Calculated properties

- tetragonal Sc2NiAl4Ge2 (I4/mmm, No. 139): r²SCAN modulus of rigidity 66 GPa, Young's modulus of elasticity 163 GPa
- triclinic La4Si4O13 (P-1, No. 2): LDA modulus of rigidity 47 GPa, Young's modulus of elasticity 121 GPa
- ZnH(OH) (P213): r²SCAN modulus of rigidity 15 GPa, Young's modulus of elasticity 40 GPa
- triclinic LiMg15Al2Te18 (P-1, No. 2): r²SCAN modulus of rigidity 12 GPa, Young's modulus of elasticity 32 GPa
- tetragonal Pd5AgSe (P4/mmm, No. 123): r²SCAN modulus of rigidity 42 GPa, Young's modulus of elasticity 116 GPa
- Hf5Si3 (P63/mcm): r²SCAN modulus of rigidity 95 GPa, Young's modulus of elasticity 235 GPa
- tetragonal Ba3Cu2O6 (I4/mmm, No. 139): r²SCAN modulus of rigidity 49 GPa, Young's modulus of elasticity 126 GPa
- CuMg3AlTe5 (C222): r²SCAN+rVV10 modulus of rigidity 17 GPa, Young's modulus of elasticity 45 GPa